First-principles data

the gas-phase abstraction Al(C2H5)3 + NH2 → Al(C2H4)(C2H5)2 + NH3 by r²SCAN-D4//ωB97X-D3(BJ) → molar reaction enthalpy ΔrH at T = 298 K -90.3 kJ/mol
insertion InCl3(g) + SiHCl(g) → In(SiHCl2)Cl2(g) by ωB97M-V//ωB97X-D3(BJ) → molar reaction enthalpy ΔrH at T = 298 K -206.5 kJ/mol, reaction Gibbs energy ΔrG at 100 °C and 1 bar -148.1 kJ/mol, reaction Gibbs energy ΔrG at 200 °C and 1 bar -131.6 kJ/mol, reaction Gibbs energy ΔrG at 300 °C and 1 bar -115.2 kJ/mol, reaction Gibbs energy ΔrG at 400 °C and 1 bar -98.7 kJ/mol
protolytic elimination of CH4 from Al(CH3)3 + CH3SH to form Al(CH3S)(CH3)2 in the gas phase by ωB97M-V//ωB97X-D3(BJ) → molar reaction enthalpy ΔrH at T = 298 K -111.4 kJ/mol, reaction Gibbs energy ΔrG at 100 °C and 1 bar -102.9 kJ/mol, reaction Gibbs energy ΔrG at 200 °C and 1 bar -100.3 kJ/mol, reaction Gibbs energy ΔrG at 300 °C and 1 bar -97.6 kJ/mol, reaction Gibbs energy ΔrG at 400 °C and 1 bar -94.8 kJ/mol
protolytic elimination of HBr from TaBr4F + HF to form TaBr3F2 in the gas phase by PW6B95-D3(BJ)//ωB97X-D3(BJ) (remark: the same calculation in ωB97M-V missed its lab check on transition metals' reaction enthalpies) → molar reaction enthalpy ΔrH at T = 298 K -35.8 kJ/mol
gas-phase reaction SiI(CH3)2(N(CH3)2) + HI = SiI2(CH3)(N(CH3)2) + CH4 by r²SCAN-D4//ωB97X-D3(BJ) → molar reaction enthalpy ΔrH at T = 298 K -77.6 kJ/mol
ligand-exchange reaction BH(CH3)2 + BH3 → BH2CH3 + BH2CH3 in the gas phase by ωB97M-V//ωB97X-D3(BJ) (remark: not checked against measurements) → molar reaction enthalpy ΔrH at T = 298 K -0.6 kJ/mol, reaction Gibbs energy ΔrG at 100 °C and 1 bar -7.5 kJ/mol, reaction Gibbs energy ΔrG at 200 °C and 1 bar -9.5 kJ/mol, reaction Gibbs energy ΔrG at 300 °C and 1 bar -11.7 kJ/mol, reaction Gibbs energy ΔrG at 400 °C and 1 bar -13.8 kJ/mol
the gas-phase insertion RuCl4 + SiH2 → Ru(SiH2Cl)Cl3 by CCSD(T)//ωB97X-D3(BJ) (remark: the same calculation in ωB97M-V missed its lab check on transition metals' reaction enthalpies; a ground state's spin is unsure) → molar reaction enthalpy ΔrH at T = 298 K -371.5 kJ/mol
gas-phase ligand transfer Sn(N(CH3)2)4 + Al(CH3)3 -> Sn(N(CH3)2)3(CH3) + Al(N(CH3)2)(CH3)2 by PW6B95-D3(BJ)//ωB97X-D3(BJ) (remark: not checked against measurements) → molar reaction enthalpy ΔrH at T = 298 K -81.3 kJ/mol